Calculated properties

| Crystal | Case | Theory | Remark | 0 K thermochemical limit for the reaction [eV] |
|---|---|---|---|---|
| gas-phase electron-impact dissociative ionization Ni(CO)2(OH2) + e⁻ → H2O⁺ + Ni(CO)2 + 2e⁻ | - | B2GP-PLYP-D3(BJ)//ωB97X-D3(BJ) | not checked against measurements | 13.27 |
| dissociative electron attachment to gas-phase H3PO3 yielding HOPHO2⁻ + H | parent molecule: phosphonic acid | PBE0-D3(BJ)//ωB97X-D3(BJ) | not checked against measurements | 0.66 |
| the gas-phase dissociative ionization e⁻ + ZrF4(AsH3) → ZrF4 + AsH3⁺ + 2 e⁻ | - | B2GP-PLYP-D3(BJ)//ωB97X-D3(BJ) | not checked against measurements | 10.04 |
| ionizing collision of an electron with a free FeO(OH)2 molecule producing Fe(OH)2 + O⁺ + 2e | - | B2GP-PLYP-D3(BJ)//ωB97X-D3(BJ) | not checked against measurements; the double hybrid and the other functionals disagree; spin-contaminated | 15.44 |
| the gas-phase dissociative ionization e⁻ + GeMe2F → GeMe2⁺ + F + 2 e⁻ | - | ωB97M-V//ωB97X-D3(BJ) | not checked against measurements | 12.14 |
| gas-phase ion-pair formation e⁻ + YCp2 → YCp⁺ + Cp⁻ + e⁻ | - | B2GP-PLYP-D3(BJ)//ωB97X-D3(BJ) | not checked against measurements | 7.92 |
| gas-phase dissociative ionization e⁻ + InMe(NH3) → In(NH3)⁺ + CH3 + 2 e⁻ | - | r2SCAN-D4//ωB97X-D3(BJ) | not checked against measurements | 7.09 |
| ionizing collision of an electron with a free SnI4 molecule producing SnI3 + I⁺ + 2e | - | B2GP-PLYP-D3(BJ)//ωB97X-D3(BJ) | not checked against measurements | 12.56 |
| gas-phase ion-pair formation e⁻ + MnCp(OH) → Mn(OH)⁺ + Cp⁻ + e⁻ | - | PBE0-D3(BJ)//ωB97X-D3(BJ) | not checked against measurements | 8.93 |
| F-atom loss on electron ionization of gaseous TiF2Cl2 (products: TiFCl2⁺ + F + 2 e⁻) | - | CCSD(T)//ωB97X-D3(BJ) | not checked against measurements; some of this molecule's thresholds have a large triples correction | 14.66 |
| the gas-phase dissociative electron attachment e⁻ + Si(NMe2)3(OiPr) → Si(NMe2)3⁻ + OiPr | - | r2SCAN-D4//ωB97X-D3(BJ) | not checked against measurements | 4.03 |
| ionizing collision of an electron with a free WOF molecule producing WO + F⁺ + 2e | - | CCSD(T)//ωB97X-D3(BJ) | not checked against measurements; a ground state's spin is unsure | 23.06 |
| gas-phase dissociative electron attachment e⁻ + GaMe2(iBu) → GaMe(iBu) + CH3⁻ | - | r2SCAN-D4//ωB97X-D3(BJ) | not checked against measurements | 3.10 |
| gas-phase ion-pair formation e⁻ + BCl(OiPr) → BCl⁻ + OiPr⁺ (rearranged) + e⁻ | - | CCSD(T)//ωB97X-D3(BJ) | not checked against measurements | 9.92 |
| the gas-phase ion-pair formation e⁻ + SF5 → SF4⁺ + F⁻ + e⁻ | - | PBE0-D3(BJ)//ωB97X-D3(BJ) | not checked against measurements | 10.10 |
| O2CH⁻ + SiCl3 fragmentation channel in DEA to gaseous SiCl3(O2CH) | - | CCSD(T)//ωB97X-D3(BJ) | not checked against measurements | 1.63 |
| dissociative electron attachment to gas-phase CI4 yielding CI3⁻ + I | - | PBE0-D3(BJ)//ωB97X-D3(BJ) | not checked against measurements | -0.82 |
| gas-phase dissociative electron attachment e⁻ + ZnCl2(NCMe) → ZnCl(NCMe)⁻ (as loosely held pieces) + Cl | NCMe: acetonitrile | PBE0-D3(BJ)//ωB97X-D3(BJ) | not checked against measurements | 2.37 |
| the gas-phase ion-pair formation e⁻ + CaI2 → CaI⁺ + I⁻ + e⁻ | - | ωB97M-V//ωB97X-D3(BJ) | not checked against measurements | 6.66 |
| gas-phase dissociative electron attachment e⁻ + InMe(OEt) → In(OEt) + CH3⁻ | - | ωB97M-V//ωB97X-D3(BJ) | not checked against measurements | 0.61 |
| gas-phase ion-pair formation e⁻ + SeMe(SMe) → SeMe⁺ + SMe⁻ + e⁻ | - | CCSD(T)//ωB97X-D3(BJ) | not checked against measurements | 9.42 |
| the gas-phase dissociative ionization e⁻ + MoCl3(NCMe)2 → MoCl3(NCMe)⁺ + MeCN + 2 e⁻ | NCMe: acetonitrile | r2SCAN-D4//ωB97X-D3(BJ) | not checked against measurements | 7.82 |
| ionizing collision of an electron with a free SiH2(CO) molecule producing SiH(CO) + H⁺ + 2e | - | B2GP-PLYP-D3(BJ)//ωB97X-D3(BJ) | not checked against measurements | 16.49 |
| gas-phase ion-pair formation e⁻ + RuMeCl2 → RuCl2⁻ + CH3⁺ + e⁻ | - | r2SCAN-D4//ωB97X-D3(BJ) | not checked against measurements | 9.64 |